First-principles data

1. intermediate no. 3 in the aqueous reaction of the OH⁻ anion that cleaves the Si-N bond of Si(NH2)2(OH)-NHSiH3, a silicon-nitride cluster model, 6 further explicit waters, etchant at 1 mol/L, associative path; at this point: adduct: ωB97M-V/SMD//B3LYP-D4 WBI of the Si–N bond to the leaving group 0.72, intrinsic atomic orbital (IAO) charge on the Si center 1.74 e, q_IAO(leaving N) -1.18 e
2. gas-phase reaction CH3CH2NCH2 → CH2NCH2 + CH3: optB88-vdW//PBE0-D3(BJ) (remark: not checked against measurements) heat of reaction, ΔH, at 298 K 304.5 kJ mol⁻¹
3. protonolysis reaction W(OH)3F3(g) + H2O(g) → W(OH)4F2(g) + HF(g): r2SCAN-D4//ωB97X-D3(BJ) (remark: the same calculation in ωB97M-V missed its lab check on activation energies) activation enthalpy ΔH‡ at 298 K for the singlet pathway from isolated reactants 48.8 kJ mol⁻¹
4. reaction HCOOH* → COOH* + H* on Mo(110) with 1.1 toluene per nm² preadsorbed, 1.75 nm² surface supercell: rev-vdW-DF2 (remark: not checked against measurements) energy change of the surface reaction, each species adsorbed on its own -0.49 eV
5. wurtzite AlN (space group P63mc), Zn on Al's site next to interstitial H, net spin 1 μB at charge +1 and 0 μB at charge 0: DFT-r2SCAN (remark: one charge would lose its carrier to a band; such barriers missed their lab check, and real ones can be far lower) classical hole capture barrier at charge 0 from the configuration coordinate diagram 0.19 eV
6. a-CaMgSi2O6, reaction Ca-O + HF → Ca-F + H-O of one molecule with one Ca-O bond, a single representative Ca–O bond, 2.43 Å, whose attacked Ca has 7 O nearest neighbours and whose leaving O has 1 Si and 3 Ca at angles of 105°, 110° and 117° to it, initial bare state: r2SCAN+rVV10 (remark: a learned potential made the glass) net Bader charge of the calcium atom under attack 1.64 e, Bader charge q(O) of the leaving atom -1.60 e
7. reduced-density amorphous InGaZnO4 (ρ = 5.53 g cm⁻³), O atom (neighbours Ga at 1.80 Å (which has 4 O), Ga at 1.83 Å (4 O), In at 2.17 Å (6 O)), defect-free, melt-quenched sample 7, broadened by 1 eV, energy scale aligned to the experimental peak of ZnO: LAK with a full core hole on r2SCAN geometries (remark: not checked against measurements; a learned potential made the glass) O K-edge peak absorption cross section (single peak) 1.25 Mb
8. a-TeO2, reaction Te-O + HF → Te-F + H-O of one molecule with one Te-O bond, at one 1.84 Å bond picked for a low transition state and for a low product, with the attacked Te bonded to 3 O, and the leaving O to 1 Te: rev-vdW-DF2 on r2SCAN+rVV10 geometries (remark: the same calculation in r2SCAN+rVV10 missed its lab check on reaction energies; a learned potential made the glass; the molecule splits at another bond first; the attacked bond doesn't fully break) ΔE_r with respect to the isolated gas molecule and the empty glass host (exothermic if < 0) -0.95 eV
9. Si(111) bearing one H on each top Si atom, 7.8 per nm² of these then exchanged for Br, one impact of a neutral 25 eV Ar atom, incidence normal to the surface, impact site 0.1 Å from the uppermost Si atom, passing 0.10 Å from Br sitting 2.2 Å above the top and 0.10 Å from Si sitting at the top, target at 0 K, depths relative to the host's topmost atom, positive down: r2SCAN molecular dynamics (remark: one trajectory, not a mean) increase in potential energy at t = 48.1 fs 3.76 eV, increase in potential energy at t = 88.7 fs 8.60 eV, increase in potential energy at t = 465.4 fs 9.31 eV
10. a single Ni adatom at a close-packed step of Cu(100): RPBE (remark: the same calculation in r2SCAN+rVV10 missed its lab check on barriers) diffusion barrier for hops on the terrace above the step 0.732 eV, activation energy for adatom hopping along the foot of the step 0.422 eV, step-descent barrier by hopping, from the upper step edge 1.051 eV, Ehrlich–Schwöbel barrier via hopping (saddle-point energy at the step minus that on the terrace) 0.331 eV, descent saddle-point energy for the exchange mechanism, relative to the upper-edge adsorption site 0.472 eV, Schwoebel barrier for exchange at the step edge (descent saddle less terrace saddle) -0.248 eV
11. cyclo[CCHCHCHCH] adsorbed on Pt(111): r2SCAN+rVV10//rev-vdW-DF2 (remark: the same calculation in rev-vdW-DF2 missed its lab check) energy of formation from CH4(g) and H2(g) 5.53 eV
12. the reaction CH3CH2OH* → CH2CH2OH* + H* on Ru(0001) precovered with 2.9 CH2CHCH2 per nm², 1.02 nm² cell: harmonic transition-state theory on r2SCAN+rVV10//rev-vdW-DF2 (remark: the same calculation in rev-vdW-DF2 missed its lab check on clean surfaces' barriers; any barrier to entering the layer is left out) log10(s_r) at 300 °C, with s_r the reactive sticking coefficient without blocking by the layer -4.1
13. a free-standing (-111) film of 6 cation layers cut from monoclinic (P21/c) Hf0.5Zr0.5O2, Hf and Zr in alternate planes, with 2 H2O taken up on each face, doped with 1 Ge for Hf per 44 Å² cell, dopants in the outermost cation layer at the face with the higher vacuum level before doping: r2SCAN+rVV10 (remark: this method missed its lab check; includes a lasting rearrangement of the host) E_seg(Ge) vs. slab center, negative means segregation is favored -0.666 eV per Ge
14. bare (10-10) β-Si3N4, surface Si atom (bonded to 3 N, and to O of the adsorbate; 0.5 Å above the adsorbate-free surface's top heavy atom) beside intact adsorbed acetic acid, coverage 0.76 × 10¹⁴ cm⁻²: PBEsol ΔSCF on r2SCAN+rVV10 geometries (remark: its lab check passed, but had no case like this; at best metastable, as a reacted form is lower; a bond of the surface opens) Si 2p3/2 core-level binding energy (CLBE, from the surface's pre-adsorption vacuum level, aligned to one measured peak) 107.47 eV, Si 2p3/2 chemical shift referenced to the substrate's own Si 2p3/2 line 0.20 eV
15. V-for-W substitution in amorphous W36Si14N50, mean of the per-site values: DFT-r2SCAN (remark: not checked against measurements; a learned potential made the glass; sites were chosen for an easy hop of the host's atom) jump barrier into an adjacent tungsten vacancy 0.84 eV
16. the transition state of the gas-phase abstraction SiCl(CH3)3 + GeH3 → Si(CH3)3 + GeH3Cl, doublet path: ωB97X-D3(BJ) length of the Si-Cl bond being cleaved 2.60 Å, Mayer bond order of the scissile silicon–chlorine bond 0.41, length of the forming Ge–Cl bond 2.54 Å, MBO(Ge···Cl) for the bond being formed 0.48
17. intermediate in the gas-phase ligand metathesis Ru(CH3)2Cl2 + Al(CH3)3 → Ru(CH3)3Cl + Al(CH3)2Cl, triplet spin state, new bonds formed and old bonds not yet broken: PW6B95-D3(BJ)//ωB97X-D3(BJ) (remark: not checked against measurements) H_rel (298 K, separated reactants as zero) -87.8 kJ mol⁻¹
18. ScF3(100) at its fivefold site, reaction Sc(acnac)* + 2 F* → Sc vacancy + ScF2(acnac)(g) (acnac = 4-iminopent-2-en-2-olate) at a top Sc atom (originally bonded to 5 F), surface unit cell of 1.62 nm²: RPBE//r2SCAN+rVV10 (remark: not checked against measurements; includes a rearrangement of the surface; the vacancy's form may be peculiar to r2SCAN+rVV10) E_des of the etch product 3.81 eV
19. monoclinic zirconium(IV) oxide (space group P21/c, monoclinic), chromium incorporated on the zirconium sublattice, charge -1, spin 3/2, about C1 symmetry, nucleus: O with 1 Cr at 1.94 Å and 2 Zr at 2.05 to 2.07 Å, 1.94 Å from the atom with the most spin: DFT-HSE06 PAW-sphere p spin population of the atom -0.011 electrons
20. organosilica glass (SiCOH) with Si:CH3 = 3:1 (model composition Si30C10O55H30), reaction Si-O + H2S → Si-SH + H-O of one molecule with one Si-O bond, attack at the Si of one SiO4 unit, 1.62 Å bond taken as typical, leaving O shared by 2 Si with a bridging angle of 136°: r2SCAN+rVV10 (remark: barely checked against measurements; the glass is a bond-switching model; probably about 0.2 eV too low, to judge by coupled cluster on molecules; the highest of 2 saddles) energy of the activated complex relative to the free gas and the bare glass 1.85 eV, E_act with respect to the molecule's most favorable state next to the bond 2.28 eV
21. a-InGaZnO (In:Ga:Zn = 10:1:1), O atom (neighbours Ga at 1.82 Å (which has 4 O), In at 2.08 Å (4 O), In at 2.17 Å (5 O); 2.42 Å from the defect) at an O vacancy (charge +2; the missing O was bonded to 3 In and 1 Ga; nearest metals Ga at 2.2 Å, In at 2.3 Å, In at 2.8 Å and Ga at 3.9 Å): HSE06 on r2SCAN geometries (remark: such values missed their lab check; a learned potential made the glass; includes a lasting rearrangement of the glass) ¹⁷O quadrupolar coupling constant C_Q 6.51 MHz, η_Q 0.05
22. an extra Mo atom in amorphous SiO2 of ordinary density, built by bond switching, charge +2, Fermi level at mid-gap, mean over cells' lowest sites: HSE06 on r2SCAN geometries (remark: not checked against measurements; the glass is a bond-switching model) E_sol vs. isolated Mo atom -0.96 eV
23. CHCHCHCCHCH* dissociation to CHCHCCHCHC* + H* at the (100) surface of rhodium: harmonic transition-state theory on rev-vdW-DF2 (remark: this method missed its lab check on barriers) log10(k_1/s⁻¹), forward step, T = 200 °C 8.6, log10(k_1/s⁻¹), forward step, T = 300 °C 9.5, log10(k_1/s⁻¹), forward step, T = 400 °C 10.0, log₁₀(k_−1/s⁻¹), reverse step, per site with θ = 1 for each reacting adsorbate, T = 300 °C 6.5
24. gaseous NiCl2(cod), name: dichloro(1,5-cyclooctadiene)nickel: G0W0@ωB97X-D3(BJ)//ωB97X-D3(BJ) (remark: not checked against measurements) BE of occupied level 43 (levels counted from the highest, degeneracies grouped) 27.1 eV